Calculated properties

Calculations on tetragonal BaAu2GaGe (barium gold gallium germanide) (space group I-4m2) (under biaxial strain of -1.5% in the (110) plane) with rev-vdW-DF2 yield a density of states within about 0.2 eV of the Fermi level of 0.467 states/eV per atom, an energy relative to the unstrained cell of 2.113 meV/atom and a mean in-plane stress, positive in tension of -0.974 GPa. Calculations on tetragonal BaCaIr2N2 (barium calcium iridium nitride) (space group P-4m2) with HISS yield a density of states within about 0.2 eV of the Fermi level of 0.233 states/eV per atom. With r2SCAN+SOC, we obtain for orthorhombic intermetallic Nb2Pd3 (space group Immm) (uniaxial strain ∥ [010]: +1.5%) a density of states within about 0.2 eV of the Fermi level of 0.696 states/eV per atom, an energy relative to the unstrained cell of 1.820 meV/atom and a uniaxial stress, positive in tension of 2.392 GPa. With DFT (PBEsol), we obtain for rhombohedral GeSi8C (space group R3m) (at the lattice parameters of SnSi8C) a density of states within about 0.2 eV of the Fermi level of 0.070 states/eV per atom. Calculations on hexagonal intermetallic Ru7Rh (space group P-6m2) with r2SCAN meta-GGA yield a density of states within about 0.2 eV of the Fermi level of 0.796 states/eV per atom. Calculations on cubic intermetallic ScAgZnAl (space group F-43m) with BEEF-vdW yield a density of states within about 0.2 eV of the Fermi level of 0.316 states/eV per atom, a mean Fermi velocity of 7.603 10⁵ m/s, a Drude plasma energy (mean over directions) of 5.415 eV and a resistivity times mean free path, ρλ (mean over directions) of 12.94 10⁻¹⁶ Ω m². With WC, we obtain for SrZn3 (space group R-3m) a density of states within about 0.2 eV of the Fermi level of 0.492 states/eV per atom and a mean Fermi velocity of 6.680 10⁵ m/s. With HSE06 hybrid DFT, we obtain for cubic ReO3 (space group Pm-3m) (at a pressure of 12 GPa) a density of states within about 0.2 eV of the Fermi level of 0.172 states/eV per atom and a mean Fermi velocity of 10.91 10⁵ m/s. With r2SCAN meta-GGA, we obtain for NbAsP (space group P4/nmm) a density of states within about 0.2 eV of the Fermi level of 0.380 states/eV per atom, a Drude plasma energy (mean over directions) of 4.689 eV, a Drude plasma energy (in the basal plane) of 5.194 eV, a Drude plasma energy (along c) of 3.467 eV, a resistivity times mean free path, ρλ (mean over directions) of 13.46 10⁻¹⁶ Ω m² and a resistivity times mean free path, ρλ (in the basal plane) of 11.26 10⁻¹⁶ Ω m². With HISS, we obtain for cubic intermetallic La7In (space group Fm-3m) (uniaxial strain ∥ [110]: +3%) a density of states within about 0.2 eV of the Fermi level of 1.155 states/eV per atom, an energy relative to the unstrained cell of 1.586 meV/atom and a uniaxial stress, positive in tension of 0.599 GPa. With SCAN, we obtain for orthorhombic Cr4N (chromium nitride) (space group Cmmm) (at a pressure of 5 GPa) a density of states within about 0.2 eV of the Fermi level of 1.081 states/eV per atom. Calculations on tetragonal intermetallic Zr2ZnGa (space group P4/mmm) with DFT-LDA yield a density of states within about 0.2 eV of the Fermi level of 0.793 states/eV per atom and a mean Fermi velocity of 3.386 10⁵ m/s. Calculations on orthorhombic Pt5GeSi3 (space group Amm2) (at the lattice parameters of Pt5PdSi3) with MS-B86bl yield a density of states within about 0.2 eV of the Fermi level of 0.337 states/eV per atom. With HSE06 hybrid DFT, we obtain for Mo2Cr3Fe (space group R-3m) (+3% uniaxial strain along [11-20], other dimensions held) a density of states within about 0.2 eV of the Fermi level of 0.700 states/eV per atom, an energy relative to the unstrained cell of 14.96 meV/atom and a uniaxial stress, positive in tension of 12.54 GPa. With HSE06 hybrid DFT, we obtain for trigonal Ti6O (titanium oxide) (space group P-31m) (under biaxial strain of +2% in the (11-20) plane) a density of states within about 0.2 eV of the Fermi level of 0.494 states/eV per atom, an energy relative to the unstrained cell of 10.40 meV/atom and a mean in-plane stress, positive in tension of 5.382 GPa. Calculations on tetragonal ordered Zr2.5Ti0.5Sn (space group I4/mmm) (sheared by +1.5% between the [001] and [110] axes) with TM yield a density of states within about 0.2 eV of the Fermi level of 1.226 states/eV per atom, an energy relative to the unstrained cell of 0.992 meV/atom and a shear stress of 1.237 GPa. Calculations on 3R-NbS2 (space group R3m) (+1.5% shear strain between [11-20] and [0001]) with r2SCAN+D3(BJ) yield a density of states within about 0.2 eV of the Fermi level of 0.924 states/eV per atom, a mean Fermi velocity of 2.187 10⁵ m/s, an energy relative to the unstrained cell of 0.146 meV/atom and a shear stress of 0.164 GPa. Calculations on InGeGaTe3 (space group I4mm) (+2% biaxial strain in the (100) plane, other dimensions held) with DFT (PBEsol) (remark: doubtful: the average over energy may be far from the value at the Fermi level itself, and can even change the other way) yield a density of states within about 0.2 eV of the Fermi level of 0.374 states/eV per atom. With LDA+SOC, we obtain for cubic intermetallic TaRuNi4 (space group F-43m) a density of states within about 0.2 eV of the Fermi level of 1.211 states/eV per atom, a largest spin moment on one atom of 0.237 μB and a largest orbital moment on one atom, in size of 0.009 μB. With TM, we obtain for rhombohedral PbSiCSn (space group R3m) a density of states within about 0.2 eV of the Fermi level of 0.289 states/eV per atom and a mean Fermi velocity of 8.903 10⁵ m/s. With DFT (PBEsol), we obtain for LiZnN (space group R3m) a density of states within about 0.2 eV of the Fermi level of 0.163 states/eV per atom. With HSE06 hybrid DFT, we obtain for HfTaW4 (space group Cmmm) (on the lattice of TiTaW4) a density of states within about 0.2 eV of the Fermi level of 0.485 states/eV per atom. With DFT (PBEsol), we obtain for Ru6Ge2Si (space group P-6) (on the lattice of Pd6Ge2Si) a density of states within about 0.2 eV of the Fermi level of 1.503 states/eV per atom. With DFT (PBEsol), we obtain for Mo4SiCN2 (space group Pmm2) a density of states within about 0.2 eV of the Fermi level of 0.410 states/eV per atom, a shear modulus (Hill average) of 168.7 GPa, a Young's modulus (Hill average) of 428.7 GPa, a Poisson's ratio (Hill average) of 0.271, a longitudinal speed of sound in a polycrystal of 7.994 km/s and a transverse speed of sound in a polycrystal of 4.483 km/s. Calculations on orthorhombic intermetallic Zn3Al (space group Imm2) with WC yield a density of states within about 0.2 eV of the Fermi level of 0.334 states/eV per atom and a mean Fermi velocity of 11.00 10⁵ m/s. Calculations on La2GaSi2 (space group Immm) with PBEsol+D3(BJ) yield a density of states within about 0.2 eV of the Fermi level of 0.736 states/eV per atom. Calculations on monoclinic TiP4 (titanium phosphide) (space group C2/m) (at the lattice parameters of VP4) with rSCAN yield a density of states within about 0.2 eV of the Fermi level of 0.403 states/eV per atom. With r2SCAN meta-GGA, we obtain for cubic Au6SnSb (gold tin antimonide) (space group Fm-3m) a density of states within about 0.2 eV of the Fermi level of 0.324 states/eV per atom. With DFT (PBEsol), we obtain for PdAu (space group C2/m) a density of states within about 0.2 eV of the Fermi level of 0.854 states/eV per atom and a mean Fermi velocity of 3.542 10⁵ m/s. Calculations on trigonal intermetallic HfVW (space group P3m1) (at the lattice parameters of TiVW) with TM yield a density of states within about 0.2 eV of the Fermi level of 1.086 states/eV per atom and a mean Fermi velocity of 3.338 10⁵ m/s. Calculations on tetragonal ordered HgS0.8Se0.2 (space group I4/mmm) (at the lattice parameters of Pb5S4Se) with HISS yield a density of states within about 0.2 eV of the Fermi level of 0.401 states/eV per atom. With revTPSS, we obtain for delafossite PdCoO2 (space group R-3m) (+3.6% shear strain between [11-20] and [0001]) a density of states within about 0.2 eV of the Fermi level of 0.159 states/eV per atom and a mean Fermi velocity of 5.321 10⁵ m/s.